Relaxed structures from a DFT study of Mn substituting for Al at the coincidence interface of Al-terminated θ-CuAl2(001) with Ta-terminated WC-type TaN(0001)

They can include metastable forms and reference structures, such as a clean host or a free molecule. Learned potentials proposed many of the starting structures, and made any amorphous part.

A slab (Al61Cu31MnN45Ta60, net moment 3.3 μB), relaxed in r2SCAN with the first 48 atoms held:
198
Lattice="6.0007 6.0007 0 -12.0015 6.0007 0 0 0 35.52" pbc="T T F"
N 1.68 2.054 13.746
N -9.531 5.256 13.701
N -1.928 5.659 13.749
N 5.671 6.046 13.747
N -4.745 6.469 13.737
N -7.523 7.259 13.728
N -5.535 9.249 13.729
N -1.137 2.862 13.8
N -3.934 3.651 13.75
N 3.668 4.057 13.757
N -6.737 4.447 13.77
N 0.883 4.844 13.791
N 2.879 6.842 13.792
N 0.071 7.654 13.776
N -2.721 8.462 13.771
Ta -2.366 4.076 15.233
Ta -5.137 4.861 15.187
Ta -7.973 5.676 15.172
Ta -0.339 6.023 15.22
Ta -10.721 6.429 15.155
Ta -3.154 6.846 15.186
Ta 1.687 8.048 15.224
Ta -8.712 8.436 15.191
Ta -3.969 9.682 15.174
Ta -6.727 10.421 15.196
Ta -1.525 1.22 15.271
Ta 0.488 3.234 15.269
Ta 2.478 5.23 15.32
Ta -5.948 7.657 15.251
Ta -1.124 8.832 15.311
Cu -6.841 4.748 17.242
Cu -3.059 8.53 17.239
Cu -9.945 7.494 17.337
Cu -5.804 11.642 17.342
Cu -2.603 2.602 17.419
Cu -0.912 4.29 17.423
Al -4.739 3.614 17.632
Al -9.335 5.018 17.601
Al -1.927 6.425 17.613
Al -4.758 6.456 17.589
Al 0.818 6.852 17.598
Al -8.035 9.699 17.561
Al -7.471 7.071 17.698
Al -5.394 9.16 17.7
Al -0.283 1.967 17.804
Al 1.44 4.119 17.8
Al 3.557 6.237 17.795
Al -1.16 8.836 18.72
Ta -1.534 1.257 6.513
Ta 0.467 3.257 6.513
Ta -2.331 4.054 6.514
Ta -5.13 4.853 6.507
Ta 2.467 5.257 6.514
Ta -7.932 5.655 6.5
Ta -0.331 6.055 6.515
Ta -10.735 6.457 6.503
Ta -3.13 6.854 6.507
Ta -5.932 7.655 6.5
Ta 1.669 8.055 6.515
Ta -8.734 8.458 6.504
Ta -1.129 8.854 6.508
Ta -3.931 9.655 6.5
Ta -6.734 10.458 6.504
N 1.665 2.059 7.98
N -1.133 2.856 7.989
N -3.932 3.654 7.987
N 3.666 4.059 7.981
N -6.732 4.454 7.979
N 0.868 4.856 7.99
N -9.534 5.257 7.973
N -1.931 5.655 7.987
N 5.665 6.059 7.98
N -4.732 6.455 7.978
N 2.868 6.856 7.99
N -7.534 7.257 7.973
N 0.069 7.655 7.988
N -2.731 8.455 7.979
N -5.534 9.258 7.973
Ta -1.528 1.251 9.416
Ta 0.472 3.252 9.415
Ta -2.326 4.05 9.414
Ta -5.126 4.849 9.405
Ta 2.473 5.251 9.417
Ta -7.927 5.65 9.396
Ta -0.326 6.05 9.416
Ta -10.729 6.452 9.398
Ta -3.126 6.85 9.405
Ta -5.927 7.651 9.397
Ta 1.674 8.05 9.416
Ta -8.729 8.452 9.401
Ta -1.125 8.849 9.409
Ta -3.927 9.65 9.396
Ta -6.729 10.452 9.401
N -9.531 5.253 10.846
N 1.668 2.058 10.859
N -1.13 2.853 10.879
N -3.93 3.651 10.87
N 3.667 4.057 10.863
N -6.73 4.449 10.861
N 0.871 4.853 10.88
N -1.928 5.653 10.87
N 5.666 6.056 10.86
N -4.731 6.454 10.858
N 2.871 6.853 10.88
N -7.53 7.255 10.851
N 0.07 7.653 10.875
N -2.726 8.454 10.861
N -5.531 9.254 10.851
Ta -1.529 1.252 12.337
Ta 0.471 3.251 12.336
Ta -2.327 4.05 12.325
Ta -5.129 4.849 12.31
Ta 2.473 5.251 12.34
Ta -7.926 5.649 12.295
Ta -0.324 6.051 12.329
Ta -10.73 6.453 12.293
Ta -3.126 6.852 12.31
Ta -5.928 7.652 12.303
Ta 1.673 8.048 12.329
Ta -8.728 8.454 12.305
Ta -1.126 8.85 12.333
Ta -3.925 9.65 12.295
Ta -6.73 10.452 12.305
Cu -3.775 1.97 19.344
Cu -9.141 8.387 19.325
Cu -6.734 10.843 19.3
Cu -0.323 5.437 19.368
Cu -6.322 5.253 19.456
Cu -3.546 8.001 19.455
Al -2.289 3.944 19.883
Al -10.623 6.297 19.886
Al -1.501 1.15 20.37
Al 0.541 3.171 20.399
Al -8.668 4.349 20.626
Al -5.463 9.152 20.629
Al -5.526 3.133 20.723
Al 3.392 4.288 20.69
Al -4.267 5.978 20.694
Al 1.536 6.117 20.734
Al -7.371 7.2 20.673
Al -1.465 7.199 20.756
Cu -6.42 11.229 21.624
Cu -3.455 2.195 21.709
Cu -9.498 8.088 21.655
Cu -0.545 5.12 21.75
Cu -6.499 5.168 21.843
Cu -3.497 8.184 21.839
Al 0.459 1.238 22.783
Al -4.383 4.234 22.85
Al -7.447 9.138 22.842
Al -1.455 3.13 22.931
Al 1.529 4.17 22.898
Al 3.46 6.14 22.864
Al -8.546 6.081 22.981
Al -2.554 6.136 22.997
Al 0.432 7.158 23.013
Al -1.465 9.112 22.981
Al -4.485 10.198 23.03
Al -5.508 7.206 23.06
Cu -6.542 11.235 24.042
Cu -3.546 2.224 24.098
Cu -9.471 8.142 24.093
Cu -6.316 5.103 24.255
Cu -0.522 5.16 24.257
Cu -3.537 8.233 24.304
Cu -5.969 8.987 24.855
Al -10.507 6.139 25.137
Al -1.495 1.137 25.216
Al 0.54 3.051 25.154
Al -8.446 4.284 25.252
Al 1.642 5.96 25.293
Al 3.63 4.051 25.378
Al -7.517 7.064 25.354
Cu -1.907 3.542 25.549
Al -4.196 4.456 25.536
Al -0.11 8.526 25.476
Al -2.185 6.626 25.581
Mn -4.868 6.947 26.106
Cu -3.737 2.073 26.451
Cu -4.326 9.562 26.602
Cu -6.375 11.208 26.592
Cu -6.458 5.01 26.663
Cu -9.498 7.954 26.69
Al -0.543 4.954 26.99
Al -6.612 8.848 27.35
Al 0.055 1.807 27.512
Al 1.912 4.138 27.523
Al 3.699 6.193 27.639
Al -10.267 5.724 27.805
Al -3.114 5.478 27.906
Al -1.26 7.46 28.007
Al -2.207 9.98 27.995
Al -2.225 3.006 28.141
Al -5.133 3.41 28.125
Al -7.846 6.694 28.128
Al 1.19 6.659 28.103
Al -3.9 7.95 28.446
Al -5.565 5.924 28.991

A slab (Al61Cu31MnN45Ta60, net moment 3.8 μB), relaxed in r2SCAN with the first 48 atoms held:
198
Lattice="6.0007 6.0007 0 -12.0015 6.0007 0 0 0 35.52" pbc="T T F"
N 1.68 2.054 13.746
N -9.531 5.256 13.701
N -1.928 5.659 13.749
N 5.671 6.046 13.747
N -4.745 6.469 13.737
N -7.523 7.259 13.728
N -5.535 9.249 13.729
N -1.137 2.862 13.8
N -3.934 3.651 13.75
N 3.668 4.057 13.757
N -6.737 4.447 13.77
N 0.883 4.844 13.791
N 2.879 6.842 13.792
N 0.071 7.654 13.776
N -2.721 8.462 13.771
Ta -2.366 4.076 15.233
Ta -5.137 4.861 15.187
Ta -7.973 5.676 15.172
Ta -0.339 6.023 15.22
Ta -10.721 6.429 15.155
Ta -3.154 6.846 15.186
Ta 1.687 8.048 15.224
Ta -8.712 8.436 15.191
Ta -3.969 9.682 15.174
Ta -6.727 10.421 15.196
Ta -1.525 1.22 15.271
Ta 0.488 3.234 15.269
Ta 2.478 5.23 15.32
Ta -5.948 7.657 15.251
Ta -1.124 8.832 15.311
Cu -6.841 4.748 17.242
Cu -3.059 8.53 17.239
Cu -9.945 7.494 17.337
Cu -5.804 11.642 17.342
Cu -2.603 2.602 17.419
Cu -0.912 4.29 17.423
Al -4.739 3.614 17.632
Al -9.335 5.018 17.601
Al -1.927 6.425 17.613
Al -4.758 6.456 17.589
Al 0.818 6.852 17.598
Al -8.035 9.699 17.561
Al -7.471 7.071 17.698
Al -5.394 9.16 17.7
Al -0.283 1.967 17.804
Al 1.44 4.119 17.8
Al 3.557 6.237 17.795
Al -1.16 8.836 18.72
Ta -1.534 1.257 6.513
Ta 0.467 3.257 6.513
Ta -2.331 4.054 6.514
Ta -5.13 4.853 6.507
Ta 2.467 5.257 6.514
Ta -7.932 5.655 6.5
Ta -0.331 6.055 6.515
Ta -10.735 6.458 6.503
Ta -3.13 6.854 6.507
Ta -5.932 7.655 6.5
Ta 1.669 8.055 6.515
Ta -8.734 8.458 6.504
Ta -1.129 8.854 6.508
Ta -3.931 9.655 6.5
Ta -6.734 10.458 6.504
N 1.665 2.059 7.98
N -1.133 2.856 7.989
N -3.932 3.654 7.987
N 3.665 4.059 7.981
N -6.732 4.454 7.979
N 0.868 4.856 7.99
N -9.534 5.257 7.973
N -1.931 5.655 7.987
N 5.665 6.059 7.98
N -4.732 6.455 7.978
N 2.868 6.856 7.99
N -7.534 7.257 7.973
N 0.069 7.655 7.988
N -2.731 8.455 7.979
N -5.534 9.258 7.973
Ta -1.528 1.251 9.416
Ta 0.472 3.252 9.415
Ta -2.326 4.05 9.414
Ta -5.126 4.849 9.405
Ta 2.473 5.251 9.417
Ta -7.927 5.65 9.396
Ta -0.326 6.05 9.416
Ta -10.729 6.452 9.399
Ta -3.126 6.85 9.405
Ta -5.927 7.651 9.397
Ta 1.674 8.05 9.416
Ta -8.729 8.452 9.401
Ta -1.125 8.849 9.409
Ta -3.926 9.65 9.396
Ta -6.729 10.452 9.401
N -9.531 5.253 10.846
N 1.668 2.058 10.859
N -1.13 2.853 10.879
N -3.93 3.651 10.87
N 3.667 4.057 10.863
N -6.73 4.449 10.861
N 0.871 4.853 10.88
N -1.928 5.653 10.87
N 5.666 6.056 10.86
N -4.731 6.454 10.858
N 2.871 6.853 10.88
N -7.53 7.255 10.851
N 0.07 7.653 10.875
N -2.726 8.454 10.861
N -5.531 9.254 10.851
Ta -1.529 1.252 12.337
Ta 0.471 3.251 12.336
Ta -2.327 4.05 12.325
Ta -5.129 4.849 12.31
Ta 2.473 5.251 12.34
Ta -7.926 5.649 12.295
Ta -0.324 6.051 12.329
Ta -10.73 6.453 12.293
Ta -3.126 6.852 12.31
Ta -5.928 7.652 12.303
Ta 1.673 8.048 12.329
Ta -8.728 8.453 12.305
Ta -1.126 8.85 12.333
Ta -3.925 9.65 12.295
Ta -6.73 10.452 12.306
Cu -9.137 8.397 19.312
Cu -6.729 10.836 19.3
Cu -3.772 1.968 19.351
Cu -6.316 5.25 19.447
Cu -0.331 5.45 19.377
Cu -3.544 8 19.462
Al -2.289 3.946 19.853
Al -10.621 6.298 19.877
Al -1.505 1.154 20.372
Al 0.529 3.18 20.394
Al -5.459 9.152 20.636
Al -2.682 10.324 20.621
Al -5.523 3.124 20.726
Al 3.381 4.304 20.677
Al -4.243 5.955 20.67
Al -7.386 7.197 20.652
Al 1.527 6.131 20.753
Al -1.464 7.212 20.783
Cu -9.511 8.081 21.623
Cu -6.419 11.232 21.62
Cu -3.453 2.196 21.731
Cu -0.544 5.131 21.766
Cu -6.504 5.164 21.815
Cu -3.508 8.156 21.862
Al 0.432 1.271 22.754
Al -4.384 4.235 22.839
Al -7.436 9.154 22.821
Al 1.534 4.176 22.891
Al -8.574 6.051 22.947
Al 3.476 6.155 22.888
Al -1.456 3.154 22.96
Al -2.542 6.12 23.03
Al -5.549 7.222 22.999
Al 0.438 7.188 23.041
Al -1.513 9.114 22.997
Al -4.49 10.149 23.068
Cu -9.464 8.164 24.029
Cu -6.517 11.252 24.029
Cu -3.531 2.236 24.135
Cu -6.392 5.072 24.191
Cu -0.462 5.164 24.262
Cu -3.557 8.163 24.373
Cu -5.976 8.979 24.895
Al -10.494 6.21 25.07
Al -1.456 1.195 25.243
Al 0.575 3.056 25.19
Al 3.617 4.1 25.264
Al 1.682 5.991 25.32
Al -7.565 7.046 25.267
Al -8.529 4.269 25.361
Al -4.238 4.431 25.485
Al -0.175 8.536 25.48
Cu -1.931 3.669 25.585
Al -2.199 6.511 25.635
Al -4.972 6.983 26.171
Cu -3.651 2.073 26.519
Cu -6.251 11.163 26.54
Cu -6.41 5.025 26.568
Cu -9.38 7.945 26.667
Cu -4.368 9.286 26.776
Al -0.399 4.952 26.986
Al -6.908 8.955 27.353
Al 0.293 1.561 27.478
Al 2.016 4.083 27.503
Al -10 5.507 27.627
Al 3.827 6.092 27.628
Al -2.999 5.148 27.906
Al -5.219 3.278 28.049
Al -1.176 7.314 28.045
Al -1.885 2.81 28.112
Al -7.72 6.601 28.075
Mn -1.999 9.812 28.107
Al 1.331 6.591 28.164
Al -3.737 7.722 28.542
Al -5.457 5.726 28.933

A slab (Al61Cu31MnN45Ta60, net moment 2.9 μB), relaxed in r2SCAN with the first 48 atoms held:
198
Lattice="6.0007 6.0007 0 -12.0015 6.0007 0 0 0 35.52" pbc="T T F"
N 1.68 2.054 13.746
N -9.531 5.256 13.701
N -1.928 5.659 13.749
N 5.671 6.046 13.747
N -4.745 6.469 13.737
N -7.523 7.259 13.728
N -5.535 9.249 13.729
N -1.137 2.862 13.8
N -3.934 3.651 13.75
N 3.668 4.057 13.757
N -6.737 4.447 13.77
N 0.883 4.844 13.791
N 2.879 6.842 13.792
N 0.071 7.654 13.776
N -2.721 8.462 13.771
Ta -2.366 4.076 15.233
Ta -5.137 4.861 15.187
Ta -7.973 5.676 15.172
Ta -0.339 6.023 15.22
Ta -10.721 6.429 15.155
Ta -3.154 6.846 15.186
Ta 1.687 8.048 15.224
Ta -8.712 8.436 15.191
Ta -3.969 9.682 15.174
Ta -6.727 10.421 15.196
Ta -1.525 1.22 15.271
Ta 0.488 3.234 15.269
Ta 2.478 5.23 15.32
Ta -5.948 7.657 15.251
Ta -1.124 8.832 15.311
Cu -6.841 4.748 17.242
Cu -3.059 8.53 17.239
Cu -9.945 7.494 17.337
Cu -5.804 11.642 17.342
Cu -2.603 2.602 17.419
Cu -0.912 4.29 17.423
Al -4.739 3.614 17.632
Al -9.335 5.018 17.601
Al -1.927 6.425 17.613
Al -4.758 6.456 17.589
Al 0.818 6.852 17.598
Al -8.035 9.699 17.561
Al -7.471 7.071 17.698
Al -5.394 9.16 17.7
Al -0.283 1.967 17.804
Al 1.44 4.119 17.8
Al 3.557 6.237 17.795
Al -1.16 8.836 18.72
Ta -1.534 1.257 6.513
Ta 0.467 3.257 6.513
Ta -2.331 4.054 6.514
Ta -5.13 4.853 6.507
Ta 2.467 5.257 6.514
Ta -7.932 5.655 6.5
Ta -0.331 6.055 6.515
Ta -10.735 6.457 6.503
Ta -3.13 6.854 6.507
Ta -5.932 7.655 6.5
Ta 1.67 8.055 6.515
Ta -8.734 8.458 6.504
Ta -1.129 8.854 6.508
Ta -3.931 9.655 6.5
Ta -6.734 10.458 6.504
N 1.665 2.059 7.98
N -1.133 2.856 7.989
N -3.932 3.654 7.987
N 3.666 4.059 7.981
N -6.732 4.454 7.979
N 0.868 4.856 7.99
N -9.534 5.257 7.973
N -1.931 5.655 7.987
N 5.665 6.059 7.98
N -4.732 6.455 7.978
N 2.868 6.856 7.99
N -7.534 7.257 7.973
N 0.069 7.655 7.988
N -2.731 8.455 7.979
N -5.534 9.258 7.973
Ta -1.528 1.251 9.416
Ta 0.472 3.252 9.415
Ta -2.326 4.05 9.414
Ta -5.126 4.849 9.405
Ta 2.473 5.251 9.417
Ta -7.927 5.65 9.396
Ta -0.326 6.05 9.416
Ta -10.729 6.452 9.399
Ta -3.125 6.85 9.405
Ta -5.927 7.651 9.397
Ta 1.674 8.05 9.416
Ta -8.729 8.452 9.401
Ta -1.125 8.849 9.409
Ta -3.927 9.65 9.396
Ta -6.729 10.452 9.401
N -9.531 5.253 10.846
N 1.668 2.058 10.859
N -1.13 2.853 10.879
N -3.93 3.651 10.87
N 3.667 4.057 10.863
N -6.73 4.449 10.861
N 0.871 4.853 10.88
N -1.928 5.653 10.87
N 5.666 6.056 10.86
N -4.731 6.454 10.858
N 2.871 6.853 10.88
N -7.53 7.255 10.851
N 0.07 7.653 10.875
N -2.726 8.454 10.861
N -5.531 9.254 10.851
Ta -1.528 1.252 12.337
Ta 0.471 3.251 12.336
Ta -2.327 4.05 12.325
Ta -5.129 4.849 12.31
Ta 2.473 5.251 12.34
Ta -7.926 5.649 12.295
Ta -0.324 6.051 12.329
Ta -10.73 6.453 12.293
Ta -3.126 6.852 12.31
Ta -5.928 7.652 12.303
Ta 1.673 8.048 12.329
Ta -8.728 8.453 12.305
Ta -1.126 8.85 12.333
Ta -3.925 9.65 12.295
Ta -6.73 10.452 12.306
Cu -9.137 8.394 19.317
Cu -6.733 10.839 19.3
Cu -3.779 1.977 19.351
Cu -0.318 5.454 19.364
Cu -6.334 5.252 19.457
Cu -3.556 8.002 19.457
Al -2.299 3.962 19.855
Al -10.625 6.297 19.89
Al -1.508 1.156 20.375
Al 0.524 3.175 20.394
Al -5.465 9.153 20.638
Al -2.674 10.326 20.633
Al -5.533 3.136 20.731
Al 3.386 4.299 20.686
Al -4.257 5.956 20.676
Al -7.388 7.195 20.667
Al 1.527 6.136 20.755
Al -1.477 7.206 20.767
Cu -9.512 8.087 21.63
Cu -6.425 11.23 21.624
Cu -3.462 2.21 21.725
Cu -0.559 5.123 21.733
Cu -6.512 5.166 21.846
Cu -3.511 8.164 21.854
Al 0.442 1.255 22.765
Al -7.438 9.146 22.834
Al -1.456 3.145 22.949
Al -4.41 4.242 22.874
Al 1.525 4.188 22.88
Al 3.464 6.162 22.882
Al -8.581 6.065 22.98
Al -2.55 6.12 23.014
Al -5.545 7.217 23.019
Al 0.424 7.181 23.033
Al -1.505 9.103 23.007
Al -4.498 10.173 23.069
Cu -9.477 8.166 24.035
Cu -6.536 11.251 24.037
Cu -3.532 2.242 24.116
Cu -0.488 5.156 24.217
Cu -6.388 5.073 24.253
Cu -3.56 8.17 24.341
Cu -5.968 8.989 24.903
Al -10.556 6.254 25.15
Al -1.486 1.181 25.235
Al 0.583 3.103 25.165
Al 3.568 4.139 25.239
Al -8.54 4.275 25.302
Al 1.594 6.021 25.344
Al -7.561 7.075 25.316
Al -4.161 4.518 25.529
Al -0.083 8.608 25.477
Cu -1.857 3.611 25.634
Al -2.055 6.579 25.58
Al -4.883 7.105 26.224
Cu -3.686 2.136 26.459
Cu -6.389 11.27 26.56
Cu -6.413 5.086 26.663
Cu -9.428 8.015 26.656
Cu -4.444 9.582 26.807
Al -0.458 4.843 27.227
Al -6.926 9.019 27.34
Mn -0.032 2.021 27.42
Al 2.086 4.19 27.529
Al -10.353 5.915 27.803
Al 3.871 6.356 27.837
Al -3.022 5.528 27.922
Al -1.187 7.536 27.964
Al -2.273 10.068 28.006
Al -5.065 3.464 28.14
Al -7.847 6.713 28.118
Al 1.279 6.702 28.106
Al -2.274 3.035 28.31
Al -3.801 7.982 28.642
Al -5.521 5.975 28.973

A slab (Al61Cu31MnN45Ta60, net moment 3.4 μB), relaxed in r2SCAN with the first 48 atoms held:
198
Lattice="6.0007 6.0007 0 -12.0015 6.0007 0 0 0 35.52" pbc="T T F"
N 1.68 2.054 13.746
N -9.531 5.256 13.701
N -1.928 5.659 13.749
N 5.671 6.046 13.747
N -4.745 6.469 13.737
N -7.523 7.259 13.728
N -5.535 9.249 13.729
N -1.137 2.862 13.8
N -3.934 3.651 13.75
N 3.668 4.057 13.757
N -6.737 4.447 13.77
N 0.883 4.844 13.791
N 2.879 6.842 13.792
N 0.071 7.654 13.776
N -2.721 8.462 13.771
Ta -2.366 4.076 15.233
Ta -5.137 4.861 15.187
Ta -7.973 5.676 15.172
Ta -0.339 6.023 15.22
Ta -10.721 6.429 15.155
Ta -3.154 6.846 15.186
Ta 1.687 8.048 15.224
Ta -8.712 8.436 15.191
Ta -3.969 9.682 15.174
Ta -6.727 10.421 15.196
Ta -1.525 1.22 15.271
Ta 0.488 3.234 15.269
Ta 2.478 5.23 15.32
Ta -5.948 7.657 15.251
Ta -1.124 8.832 15.311
Cu -6.841 4.748 17.242
Cu -3.059 8.53 17.239
Cu -9.945 7.494 17.337
Cu -5.804 11.642 17.342
Cu -2.603 2.602 17.419
Cu -0.912 4.29 17.423
Al -4.739 3.614 17.632
Al -9.335 5.018 17.601
Al -1.927 6.425 17.613
Al -4.758 6.456 17.589
Al 0.818 6.852 17.598
Al -8.035 9.699 17.561
Al -7.471 7.071 17.698
Al -5.394 9.16 17.7
Al -0.283 1.967 17.804
Al 1.44 4.119 17.8
Al 3.557 6.237 17.795
Al -1.16 8.836 18.72
Ta -1.534 1.257 6.513
Ta 0.467 3.257 6.513
Ta -2.331 4.054 6.514
Ta -5.13 4.853 6.507
Ta 2.467 5.257 6.514
Ta -7.932 5.655 6.5
Ta -0.331 6.055 6.515
Ta -10.735 6.458 6.503
Ta -3.13 6.854 6.507
Ta -5.932 7.655 6.5
Ta 1.669 8.055 6.515
Ta -8.734 8.458 6.504
Ta -1.129 8.854 6.508
Ta -3.931 9.655 6.5
Ta -6.734 10.458 6.504
N 1.665 2.059 7.98
N -1.133 2.856 7.989
N -3.932 3.654 7.987
N 3.665 4.059 7.981
N -6.732 4.454 7.979
N 0.868 4.856 7.99
N -9.534 5.257 7.973
N -1.931 5.655 7.987
N 5.665 6.059 7.98
N -4.732 6.455 7.978
N 2.868 6.856 7.99
N -7.534 7.257 7.973
N 0.069 7.655 7.988
N -2.731 8.455 7.979
N -5.534 9.258 7.973
Ta -1.528 1.251 9.416
Ta 0.472 3.252 9.415
Ta -2.326 4.05 9.414
Ta -5.126 4.849 9.405
Ta 2.473 5.251 9.417
Ta -7.927 5.65 9.396
Ta -0.326 6.05 9.416
Ta -10.729 6.452 9.398
Ta -3.126 6.85 9.405
Ta -5.927 7.65 9.397
Ta 1.674 8.05 9.416
Ta -8.729 8.452 9.401
Ta -1.125 8.849 9.409
Ta -3.926 9.65 9.396
Ta -6.729 10.452 9.401
N -9.531 5.253 10.846
N 1.668 2.058 10.859
N -1.13 2.853 10.879
N -3.93 3.651 10.87
N 3.667 4.057 10.863
N -6.73 4.449 10.861
N 0.871 4.853 10.88
N -1.928 5.653 10.87
N 5.666 6.056 10.86
N -4.731 6.454 10.858
N 2.871 6.853 10.88
N -7.53 7.255 10.851
N 0.07 7.653 10.875
N -2.726 8.454 10.862
N -5.531 9.254 10.851
Ta -1.529 1.252 12.337
Ta 0.471 3.251 12.336
Ta -2.327 4.05 12.325
Ta -5.129 4.849 12.31
Ta 2.473 5.251 12.34
Ta -7.926 5.649 12.295
Ta -0.324 6.051 12.329
Ta -10.731 6.453 12.293
Ta -3.126 6.852 12.31
Ta -5.928 7.652 12.303
Ta 1.673 8.048 12.33
Ta -8.728 8.454 12.305
Ta -1.126 8.85 12.333
Ta -3.925 9.65 12.295
Ta -6.73 10.452 12.305
Cu -3.784 1.98 19.345
Cu -9.143 8.4 19.314
Cu -6.731 10.838 19.3
Cu -0.332 5.455 19.372
Cu -6.342 5.249 19.457
Cu -3.542 8.004 19.462
Al -2.295 3.957 19.863
Al -10.622 6.3 19.877
Al -1.509 1.153 20.361
Al 0.52 3.186 20.391
Al -5.459 9.155 20.631
Al -2.68 10.328 20.63
Al -5.537 3.131 20.737
Al 3.373 4.313 20.673
Al -4.271 5.977 20.675
Al 1.526 6.14 20.749
Al -7.394 7.2 20.658
Al -1.471 7.213 20.782
Cu -9.521 8.095 21.622
Cu -6.426 11.232 21.619
Cu -3.445 2.217 21.712
Cu -0.549 5.141 21.757
Cu -6.514 5.172 21.841
Cu -3.511 8.167 21.864
Al 0.42 1.278 22.746
Al -4.393 4.255 22.844
Al -7.457 9.165 22.817
Al 1.522 4.2 22.895
Al 3.463 6.167 22.885
Al -1.456 3.181 22.963
Al -8.588 6.072 22.953
Al -2.547 6.133 23.035
Al -5.569 7.241 22.995
Al 0.447 7.183 23.028
Al -1.497 9.106 23.011
Al -4.507 10.156 23.067
Cu -9.488 8.177 24.025
Cu -6.529 11.258 24.025
Cu -3.514 2.264 24.097
Cu -6.387 5.097 24.235
Cu -0.485 5.179 24.268
Cu -3.588 8.173 24.364
Cu -6.029 8.966 24.901
Al -10.532 6.254 25.073
Al -1.442 1.222 25.209
Al 0.597 3.12 25.208
Al 3.586 4.106 25.254
Al -8.563 4.287 25.28
Al 1.656 6.004 25.348
Al -7.635 7.037 25.318
Al -4.226 4.436 25.507
Al -0.117 8.476 25.488
Al -2.183 6.534 25.645
Cu -1.891 3.689 25.683
Al -5.002 6.99 26.146
Cu -3.646 2.106 26.426
Cu -6.279 11.198 26.523
Cu -6.426 4.97 26.632
Cu -9.442 7.964 26.729
Cu -4.411 9.359 26.772
Al -0.359 4.918 27.136
Al -6.976 9.013 27.361
Al 0.135 1.739 27.481
Al 2.074 4.141 27.593
Al 3.81 6.121 27.618
Al -10.112 5.649 27.654
Al -2.939 5.192 27.896
Al -2.156 9.83 27.938
Al -1.079 7.334 28.018
Al -5.09 3.252 28.135
Al -7.721 6.62 28.129
Mn 1.384 6.617 28.162
Al -2.187 2.74 28.318
Al -3.699 7.695 28.463
Al -5.427 5.743 28.936
